DFT results

We ran r²SCAN molecular dynamics on one impact of a neutral 15 eV Ar atom on chlorinated monoclinic HfO2(-111) with 2.3 terminal and 6.9 bridging Cl per nm² (incident along the normal, aimed at a point 0.1 Å from the highest Hf atom, on a line that passes 0.10 Å from Hf at the top and 1.27 Å from O 1.5 Å below the top, slab at 0 K) (remark: one trajectory, not a mean) and found that its kinetic energy of the remaining atoms at the end of the simulation (233 fs) is 3.04 eV, its rise in the system's potential energy when the run ends at 233 fs is 6.27 eV and its total energy absorbed by the damping that represents the bulk at the final time of 233 fs is 0.83 eV.